DFT results

[r2SCAN on r2SCAN+rVV10 geometries] 2H-WS2 (P63/mmc) with 6.25% of the S atoms replaced by Sb (2.3×10²¹ cm⁻³), layered bulk, periodic dopants (q = 0), undoped r2SCAN+rVV10 cell, w/o SOC (remark: not checked against measurements; its carriers are neither clearly free nor bound): conduction valley energy at k = K + 0.25(H − K) relative to the CBM in the undoped host = 0.168 eV
[TASK on r2SCAN+rVV10 geometries] 2H-WSe2 (P63/mmc) with 6.25% of the Se atoms replaced by S (2.0×10²¹ cm⁻³), layered bulk, periodic dopants (q = 0), undoped r2SCAN+rVV10 cell, w/o SOC (remark: not checked against measurements): conduction valley energy at k = K + 0.25(H − K) relative to the CBM in the undoped host = 0.096 eV, energy of the K valence-band valley below the valence-band maximum in the undoped host = 0.222 eV, doped-minus-undoped depth of the valence valley at K below the valence band edge = 0.040 eV